Within DFT-PBEsol, the V<sub>Hf</sub><sup>0</sup> defect (site 3 of 3) in orthorhombic SnRu<sub>6</sub>Hf<sub>5</sub> (Immm, #71) (24 atoms per supercell, pure elements as reference) is found to have a formation energy of 5.07 eV.
Within r²SCAN+SOC, a neutral Sn vacancy (10-fold site) in PtNi2Sn4 (R-3m) (28-atom cell, from the pure elements) (remark: doubtful: it includes the strain energy of another functional's geometry) is found to have a formation energy of 1.37 eV.
Within DFT-r2SCAN, the Cu<sub>i</sub><sup>0</sup> defect in cubic ordered Mg<sub>0.5</sub>Zn<sub>0.5</sub>Co<sub>2</sub>S<sub>4</sub> (F-43m, #216) (28 atoms per supercell, pure elements as reference) is found to have a formation energy of 1.72 eV.
Within DFT-r2SCAN, a neutral Ni interstitial in MgNi6Ga8 (R-3) (30-atom cell, from the pure elements) is found to have a formation energy of -0.13 eV.
A neutral Ga vacancy in Zr4GaC2 (Cmcm) (42-atom cell, from the pure elements) was studied in DFT-r2SCAN, where its formation energy equals 2.84 eV.
Within DFT-PBEsol, a neutral Sn vacancy in TiSn3S7Se (R3m) (24-atom cell, from the pure elements) is found to have a formation energy of 1.84 eV.
Within MACE-MPA-0 (machine-learned potential), a neutral Co-on-Al antisite (next to 4 Al, 2 Co and 6 Nb) in NbCoAl (Amm2) (36-atom cell, from the pure elements) is found to have a formation energy of 0.41 eV.
The V<sub>Cu</sub><sup>0</sup> defect in tetragonal CuMn<sub>2</sub>Ge (P4/mmm, #123) (32 atoms per supercell, pure elements as reference) was studied in DFT-PBEsol, where its formation energy equals 1.44 eV.